Simulation summary

formula, space group, case, functional, result
RhCo6Ni5, P3m1, +1.6% uniaxial strain along [0001], PBE, lattice constant a 2.522 Å; lattice constant c 24.77 Å; density 9.125 g/cm³; mean distance to the nearest neighbour 2.490 Å; shortest distance from Rh to its first shell of neighbours 2.522 Å; longest distance from Rh to its first shell of neighbours 2.655 Å
hexagonal Nb₄TaN₅, P6̄m2, -2% [0001] uniaxial strain, PBEsol, lattice constant a 2.943 Å; lattice constant c 14.01 Å; density 9.835 g/cm³; mean distance to the nearest neighbour 2.201 Å; shortest distance from N to its first shell of neighbours 2.200 Å; longest distance from N to its first shell of neighbours 2.208 Å